First-principles data

ZrTeFI (P1, no. 1) was studied in vdW-DF3-opt1 (remark: doubtful: it includes the strain energy of another functional's geometry), where its E − E(R3m order, 40% unlike pairs) equals 10.90 meV atom⁻¹.
Within r2SCAN, ordered Ta0.5Nb0.5N (P-3m1, no. 164) ((11-20) in-plane biaxial strain of +0.75%) is found to have an out-of-plane strain normal to (11-20) of -0.623 %.
MnFe (Cmmm, no. 65) was studied in LDA+SOC, where its net spin moment equals 0.0 μB per atom.
UPd2Ga2 (I4/mmm, no. 139) was studied in LDA, where its net spin moment equals 0.0 μB per atom.
Within PBEsol, Fe3N2 (I4/mmm, no. 139) is found to have a mean atomic volume of 9 Å3/atom.
ordered Ta0.5Nb0.5Pd2 (Cmmm, no. 65) ((001)-plane biaxial strain: +2%, cell clamped out of plane) was studied in PBEsol, where its D(E) averaged from about 0.2 eV below to about 0.2 eV above EF equals 0.643 states/eV per atom, its E(ε) − E(0) equals 19.72 meV atom⁻¹ and its average in-plane stress (tensile positive) equals 9.546 GPa.
CF2OS (P2_1/c, no. 14) ((010) in-plane biaxial strain of -1.5%) was studied in LDA, where its computed E_gap equals 3.3 eV.
SnTe2 (P6_3mc, no. 186) was studied in r2SCAN-L, where its D(E) averaged from about 0.2 eV below to about 0.2 eV above EF equals 0.365 states/eV per atom.
SrGaTaO5 (C2/c, no. 15) (uniaxial ε_[010] = +1.5%, ε⊥ = 0) was studied in PBEsol, where its hole effective mass (harmonic mean over directions) equals 2.445 m₀, its E(ε) − E(0) equals 2.085 meV atom⁻¹ and its uniaxial stress (tension positive) equals 3.616 GPa.
KTlMnSnI6 (R3) was studied in PET-OMat-S (machine-learned potential), where its mean atomic volume equals 42 Å3/atom.
Within PBEsol, FeCoO4 (Imm2, no. 44) is found to have a ΔHf of -1.2 eV per atom.
NiSn2 (Fmmm, no. 69) was studied in SevenNet-0 (machine-learned potential), where its ΔHf equals -0.2 eV per atom.